Simulation summary

compound & space group & method & reflectance (450 nm) [%] & reflectance (550 nm) [%] & reflectance (633 nm) [%] & reflectance (650 nm) [%] \\
\hline
ScNiIrZn & Pmmm & r²SCAN & 51 & 65 & 67 & 67 \\
rhombohedral Al₂GaPd₄Y & R-3m, no. 166 & r²SCAN & 41 & 63 & 75 & 76 \\